Relaxed structures from a DFT study of an O vacancy in amorphous In-Zn oxide (In:Zn = 1:3)

They can include metastable forms and reference structures, such as a clean host or a free molecule. Learned potentials proposed many of the starting structures, and made any amorphous part.

A periodic cell (In18O80Zn54, charge +2), relaxed in r2SCAN:
152
Lattice="12.3963 0 0 0 12.3963 0 0 0 12.3963" pbc="T T T"
Zn 5.479 1.984 0.15
In 10.054 6.856 0.2
O 1.772 7.288 0.192
O 11.127 8.724 0.233
O 10.399 2.136 0.314
Zn 7.239 4.443 0.321
O 1.579 1.597 0.396
Zn 5.232 11.277 0.5
O 9.05 5.066 0.59
Zn 7.199 8.769 0.713
Zn 3.395 8.265 0.883
Zn 0.482 5.799 0.978
O 4.761 6.767 1.13
O 1.266 10.277 1.122
Zn 8.645 2.124 1.16
Zn 12.221 2.069 1.268
O 5.656 3.752 1.268
O 4.632 0.657 1.37
Zn 12.214 11.518 1.44
O 8.718 8.072 1.601
O 6.563 10.334 1.619
O 12.053 3.917 1.838
In 4.02 4.861 1.818
Zn 2.751 0.971 1.891
O 11.346 6.61 2.044
In 8.466 11.072 1.951
Zn 10.632 8.874 2.139
O 7.938 0.627 2.192
O 2.072 5.398 2.211
In 10.159 4.597 2.354
O 10.492 10.84 2.362
Zn 5.985 0.59 2.743
O 12.092 0.662 2.684
O 8.534 3.324 2.767
O 3.41 8.523 2.795
Zn 2.011 9.961 2.944
O 6.809 6.023 3.071
O 2.201 2.421 3.227
Zn 0.944 3.992 3.313
In 5.258 7.494 3.311
O 2.256 11.932 3.284
In 6.514 3.986 3.533
O 4.466 4.277 3.742
In 8.379 7.259 3.668
Zn 8.461 1.669 3.836
In 2.262 6.903 3.833
Zn 10.823 12.087 3.868
O 10.128 8.442 3.98
O 0.847 8.485 3.955
O 6.552 1.959 4.107
O 9.825 5.577 4.158
O 5.523 11.749 4.176
In 1.013 1.061 4.336
In 11.584 6.905 4.253
O 6.75 8.509 4.344
Zn 3.531 2.919 4.622
Zn 3.644 11.653 4.63
O 0.791 5.583 4.674
Zn 6.656 10.37 4.74
O 8.531 11.029 4.665
O 4.033 6.717 4.818
O 9.887 1.054 4.901
O 12.319 2.924 4.879
O 11.83 10.901 5.316
O 3.912 1.136 5.423
Zn 5.803 0.837 5.516
In 10.042 9.835 5.525
O 2.924 10.117 5.51
Zn 8.471 4.986 5.618
O 6.537 4.335 5.755
Zn 10.706 2.553 5.859
O 8.37 6.857 5.878
In 0.958 9.419 5.925
Zn 8.673 0.043 6.117
Zn 0.915 4.094 6.082
Zn 4.914 5.446 6.096
O 11.647 7.768 6.277
O 1.171 0.712 6.38
O 2.766 3.509 6.359
O 9.089 3.487 6.595
O 5.926 10.003 6.679
In 7.059 8.174 6.803
In 3.967 8.903 6.815
O 7.06 0.704 6.952
Zn 7.175 2.881 6.973
Zn 9.906 7.242 7.019
O 5.188 7.252 7.029
O 2.023 7.94 7.12
Zn 12.215 11.941 7.107
In 2.96 1.481 7.222
O 9.034 9.058 7.172
O 10.073 11.795 7.349
Zn 0.513 6.712 7.402
O 11.106 2.418 7.838
O 0.672 4.849 7.922
O 1.025 10.47 7.892
Zn 6.051 11.518 7.928
Zn 10.213 4.101 8.183
O 4.26 0.072 8.33
Zn 2.613 4.377 8.314
O 4.46 4.878 8.316
O 10.059 6.031 8.477
Zn 9.228 10.485 8.521
Zn 10.341 0.818 8.699
Zn 0.336 2.244 8.779
O 6.743 3.08 8.821
O 7.137 7.213 8.815
Zn 2.689 11.247 8.832
O 2.247 2.431 8.937
Zn 5.184 6.599 8.851
O 3.68 9.533 8.904
Zn 1.737 8.675 9.009
O 12.165 0.208 9.178
O 7.41 10.542 9.264
O 0.27 7.292 9.352
Zn 12.299 10.684 9.589
Zn 10.844 7.769 9.68
O 10.588 9.751 9.725
Zn 5.245 3.856 9.765
In 8.34 5.773 9.806
Zn 0.28 5.419 9.988
Zn 7.626 8.698 10.004
O 9.032 0.649 10.11
O 9.46 3.936 10.082
Zn 4.327 0.643 10.243
In 8.019 2.435 10.218
O 2.112 4.806 10.474
O 4.235 7.16 10.454
Zn 4.576 9.137 10.581
O 1.213 9.685 10.645
O 2.462 12.292 10.578
O 0.08 2.632 10.727
O 9.186 7.488 10.754
Zn 7.519 11.704 10.838
O 4.34 2.564 10.984
O 6.596 5.18 10.952
Zn 0.568 0.6 11.054
In 2.218 2.812 11.116
Zn 2.619 6.485 11.112
O 5.799 12.36 11.316
Zn 10.911 3.68 11.517
O 6.364 8.521 11.452
Zn 10.386 10.18 11.622
O 11.672 5.515 11.696
Zn 10.062 0.463 11.801
Zn 5.653 6.676 11.775
Zn 2.297 10.858 11.885
O 11.683 11.805 11.952
O 7.371 2.465 12.146
O 8.855 11.22 12.209
Zn 0.611 8.788 12.277
O 3.951 9.886 12.279

A periodic cell (In18O80Zn54, charge +2), relaxed in HSE06:
152
Lattice="12.3963 0 0 0 12.3963 0 0 0 12.3963" pbc="T T T"
Zn 5.465 2.02 0.149
In 10.058 6.848 0.203
O 1.784 7.287 0.199
O 11.121 8.713 0.237
O 10.4 2.136 0.309
Zn 7.242 4.455 0.314
O 1.583 1.616 0.393
Zn 5.236 11.295 0.475
O 9.06 5.069 0.603
Zn 7.191 8.77 0.733
Zn 3.405 8.259 0.907
Zn 0.481 5.802 0.993
O 4.776 6.766 1.139
O 1.26 10.266 1.136
Zn 8.648 2.157 1.158
O 5.643 3.782 1.241
Zn 12.219 2.068 1.281
O 4.642 0.672 1.361
Zn 12.206 11.507 1.445
O 8.71 8.044 1.602
O 6.595 10.371 1.587
In 4.029 4.881 1.833
Zn 2.758 0.978 1.895
O 12.033 3.916 1.854
In 8.482 11.114 1.866
O 11.342 6.609 2.051
Zn 10.593 8.866 2.136
O 7.957 0.64 2.18
O 2.083 5.399 2.215
In 10.155 4.614 2.365
O 10.465 10.835 2.358
Zn 5.997 0.576 2.736
O 12.088 0.646 2.697
O 8.537 3.342 2.773
O 3.415 8.496 2.821
Zn 2.016 9.951 2.95
O 6.8 6.013 3.096
O 2.188 2.412 3.234
Zn 0.935 3.99 3.315
In 5.25 7.466 3.348
O 2.257 11.929 3.287
In 6.509 3.979 3.534
O 4.473 4.224 3.712
In 8.366 7.257 3.669
Zn 8.466 1.678 3.825
In 2.256 6.889 3.845
Zn 10.806 12.075 3.875
O 10.118 8.428 3.981
O 0.858 8.472 3.975
O 6.558 1.959 4.089
O 9.817 5.592 4.158
O 5.523 11.739 4.167
In 1.011 1.061 4.33
In 11.582 6.907 4.251
O 6.742 8.512 4.312
Zn 3.523 2.904 4.624
Zn 3.643 11.652 4.636
O 0.779 5.585 4.665
Zn 6.668 10.369 4.736
O 8.541 11.019 4.715
O 4.023 6.646 4.804
O 9.878 1.055 4.901
O 12.322 2.915 4.888
O 11.816 10.868 5.325
O 3.916 1.127 5.435
Zn 5.807 0.835 5.488
In 10.039 9.81 5.518
O 2.927 10.11 5.523
Zn 8.451 4.99 5.609
O 6.533 4.322 5.75
Zn 10.706 2.544 5.866
O 8.338 6.863 5.873
In 0.964 9.416 5.926
Zn 8.686 0.033 6.133
Zn 0.918 4.094 6.079
Zn 4.916 5.436 6.132
O 11.637 7.747 6.268
O 1.172 0.695 6.361
O 2.763 3.489 6.362
O 9.093 3.506 6.598
O 5.925 9.998 6.682
In 7.055 8.184 6.813
In 3.964 8.929 6.845
O 7.056 0.706 6.935
Zn 7.189 2.877 6.98
Zn 9.891 7.228 6.995
O 5.181 7.279 7.019
O 2.021 7.953 7.117
Zn 12.214 11.932 7.102
In 2.945 1.468 7.212
O 9.036 9.051 7.162
Zn 0.512 6.719 7.406
O 10.088 11.809 7.369
O 11.107 2.433 7.843
O 0.683 4.855 7.917
O 1.023 10.468 7.892
Zn 6.056 11.531 7.912
Zn 10.195 4.108 8.185
O 4.243 0.071 8.322
Zn 2.614 4.357 8.305
O 4.461 4.888 8.301
O 10.047 6.048 8.479
Zn 9.247 10.473 8.508
Zn 10.35 0.83 8.704
Zn 0.334 2.24 8.788
O 6.74 3.049 8.827
Zn 5.182 6.61 8.842
O 7.136 7.225 8.812
Zn 2.688 11.248 8.848
O 2.251 2.418 8.93
O 3.673 9.533 8.916
Zn 1.722 8.684 9.004
O 12.172 0.215 9.185
O 7.43 10.543 9.252
O 0.275 7.287 9.355
Zn 12.301 10.689 9.588
Zn 5.247 3.849 9.742
Zn 10.845 7.763 9.677
O 10.598 9.742 9.721
In 8.345 5.801 9.81
Zn 0.299 5.421 9.994
Zn 7.618 8.705 10.013
O 9.028 0.695 10.105
O 9.45 3.963 10.085
Zn 4.322 0.65 10.235
In 8.022 2.469 10.232
O 2.122 4.799 10.488
O 4.236 7.156 10.452
Zn 4.566 9.129 10.599
O 2.462 12.284 10.593
O 0.09 2.641 10.729
O 1.204 9.682 10.652
O 9.19 7.485 10.768
Zn 7.529 11.73 10.801
O 6.615 5.195 10.94
O 4.327 2.57 10.972
Zn 0.579 0.604 11.062
In 2.216 2.811 11.108
Zn 2.632 6.473 11.13
O 5.801 12.355 11.288
Zn 10.914 3.688 11.526
O 6.368 8.521 11.463
Zn 10.407 10.174 11.615
O 11.677 5.52 11.701
Zn 10.081 0.475 11.774
Zn 5.653 6.68 11.768
Zn 2.292 10.837 11.889
O 11.691 11.808 11.955
O 7.369 2.478 12.146
O 8.873 11.231 12.165
Zn 0.611 8.78 12.288
O 3.95 9.884 12.293
